| compound | space group | system | method | remark | result |
|---|---|---|---|---|---|
| FeCo₅Al₄ | - | slab model of the (110) surface, around 8 angstroms thick, outermost aluminum swapped out for gallium | vdW-DF2 | - | calculated VBM–CBM gap 0.00 eV |
| GaAl₇N₇As | Pm | neutral V_Al (site 1 of 7), 32-site supercell | r2SCAN | - | mean outward relaxation of the nearest neighbours around the defect 0.301 Å; largest atomic shift in the host crystal 0.316 Å |
| BaGa₂Si₂(100) surface | Cmcm | 8.5 Å thick film | LDA | - | density of states N(E) averaged over approximately E_F ± 0.2 eV 0.279 states/eV per atom |
| MoNi₅ | F4̄3m | vanadium at the molybdenum position, 12.5% V doping | PBEsol | - | density of states N(E) averaged over approximately E_F ± 0.4 eV 1.001 states/eV per atom |
| TaCo₂Al | Fm3̄m | Re_Ta, 1/8 substitution | AM05 | doubtful: it includes the strain energy of another functional's geometry | ΔE_sub 1.60 eV |
| Ni₅AsTe₂ | I4/mmm | two-dimensional crystal, layer count 1 | r²SCAN+D3(BJ) | - | mean nearest-neighbor separation 2.465 Å; out-of-plane distance between the outermost atoms 6.579 Å; lattice constant a 3.692 Å |
| corundum-type In₂S₃ | - | Ag_In, 1/16 substitution | PBEsol | - | net spin magnetization integrated over the cell 2 μ_B; maximum spin magnetic moment on a single atom 0.356 μ_B |
| Cu₂HgGeS₃Te(010) surface | Cm | 4.0 Å thick film | r²SCAN+SOC | - | EA 4.24 eV |